First-principles data

[HSE06] layered perovskite K2SrTa2O7, at a pressure of 6 GPa: calculated smallest direct gap = 3.994 eV
[r2SCAN] tetragonal K2NaAuO (#123): calculated smallest direct gap = 1.100 eV
[r2SCAN] LT-zirconium molybdate, +1.6% (001) biaxial strain, out-of-plane dimension fixed: calculated smallest direct gap = 3.819 eV
[r2SCAN] tetragonal Cs2TaOI4Br (#107): calculated smallest direct gap = 1.545 eV